crystal	symmetry	functional	remark	E_form [eV/atom]
Fe5Al3	#65	r2SCAN meta-GGA	doubtful: it relaxed to a cell whose proportions differ from the given one's by over 8%	-0.2